Computed values

| formula | system | functional | remark | result |
|---|---|---|---|---|
| alpha-bismuth triselenide | substitutional Sn on the Bi site (SnBi) | r²SCAN+rVV10 | - | distance from the Sn atom to its nearest neighbour, Se (charge +1) 2.70 Å; displacement of the Sn atom from the lattice site (charge +1) 0.15 Å |
| Sn on W's site beside an adatom of H in free-standing monolayer 2H-WSe2 | - | HSE06 | the same atoms are lower as another defect; such sites, shapes and spins missed their lab check | distance from the Sn atom to its nearest neighbour, Se (charge +1) 2.56 Å; Bader charge of the Sn atom (charge +1) 1.18 e; distance from the H atom to its nearest neighbour, Se (charge +1) 1.48 Å; height of the H atom above the sheet's outer atomic plane (charge +1) 1.22 Å; Bader charge of the H atom (charge +1) -0.06 e; net spin moment (charge 0) 1 μB |